First-principles data

Formula, Symmetry, Case, Functional, Remark, Result
HfCo2, Fd-3m, "neutral Hf vacancy, 24-atom cell", PBEsol, doubtful, spin polarisation near the Fermi level -31.73 %; net spin moment of the cell 11.07 μB; largest spin moment on one atom 1.085 μB
tetragonal Co3Pt2Ni3, "P-4m2, #115", "Cu replacing Ni (CuNi) (next to 4 Co, 4 Ni and 4 Pt), doped with 16.7% copper and biaxially strained by +0.8% in the (001) plane", LDA, -, spin polarisation near the Fermi level -40.88 %; largest spin moment on one atom 1.590 μB
monoclinic Ti3Cr2N5, "C2/m, #12", -, WC, -, spin polarisation near the Fermi level -6.18 %; largest spin moment on one atom 1.955 μB
monoclinic NiPS4, "C2/m, #12", "nanosheet, 1-layer-thick film", rVV10, "doubtful: differences from other cells or methods may come from unequal k-meshes, smearings or other settings", spin polarisation near the Fermi level 64.27 %
double perovskite Ba2MnMoO6, -, "Rb replacing Ba (RbBa), 25% Rb doping", LAK, "doubtful: the average over energy may be far from the value at the Fermi level itself, and can even change the other way", spin polarisation near the Fermi level 90.64 %
MgTiAgTl, -, "(110)-oriented film, thickness of about 10 Å, with substitution of the outermost Tl by Pb", optB88-vdW, -, spin polarisation near the Fermi level 0.48 %; largest spin moment on one atom 0.551 μB
CoAuCuIn, F-43m, -, AM05, doubtful, spin polarisation near the Fermi level -43.65 %; largest spin moment on one atom 0.808 μB
MnZnS2, -, "(110)-oriented film, ~7 Å thick ({100} of the parent cubic lattice), outermost Mn replaced by Mg", LDA, doubtful, spin polarisation near the Fermi level 18.85 %
Mn2GaAl, Pmmm, "(110) surface, 8.7 Å film", PW91, doubtful, spin polarisation near the Fermi level -38.98 %
trigonal TiMoN2, "P3m1, #156", "O replacing N (ON) (site 2 of 4), 6.25% O doping", PBE, -, spin polarisation near the Fermi level -2.95 %
cubic MnPd2Li, "Fm-3m, #225", "(110)-oriented surface, 8.5 Å slab", PBEsol, -, spin polarisation near the Fermi level -19.03 %; largest spin moment on one atom 3.982 μB
half-Heusler NiMnSb, "F-43m, #216", "(110)-oriented surface, 6.2 Å slab", PBEsol, "doubtful: the average over energy may be far from the value at the Fermi level itself, and can even change the other way", spin polarisation near the Fermi level 26.65 %
tetragonal CeCu2SiGe, "I4mm, #107", "(100)-oriented surface, 4.1 Å slab", PBEsol, -, spin polarisation near the Fermi level 74.72 %
monoclinic Pd2Ni3, "C2/m, #12", "(100)-oriented surface, 3.7 Å slab", PBE, -, spin polarisation near the Fermi level -77.67 %; largest spin moment on one atom 0.899 μB
bcc iron, -, "(110)-oriented surface, 5.9 Å slab", PBEsol, doubtful, spin polarisation near the Fermi level -17.30 %
Fe2Ni2B3, C2/c, "P substituting for B (10-fold site), 8.33% P", PBEsol, -, spin polarisation near the Fermi level -31.46 %; net spin moment of the cell 9.657 μB; largest spin moment on one atom 1.320 μB